## monoclinic HfO2 (P21/c), Ti on Hf's site next to interstitial N, net spin 0 μB at charge -1 and 1 μB at charge -2, in a metastable form at charge -2
HSE06 results
remark: one charge is never the lowest (negative U); one vibration describes it poorly; such values missed their lab check
electron–phonon coupling strength (Huang–Rhys factor) in charge state -1, from the geometry of charge state -2: 37
effective vibrational quantum ħΩ at charge -1 along the generalized coordinate Q between charge states -1 and -2: 24 meV
electron–phonon coupling strength (Huang–Rhys factor) in charge state -2, from the geometry of charge state -1: 30
effective vibrational quantum ħΩ at charge -2 along the generalized coordinate Q between charge states -1 and -2: 28 meV

## NiF2(110), reaction NiH* + F* → Ni vacancy + NiHF(g) at a top Ni atom (originally bonded to 5 F), 1.20 nm² cell
RPBE//r2SCAN+rVV10 results
remark: not checked against measurements; a structure isn't fully relaxed
E_des(etch product): 3.25 eV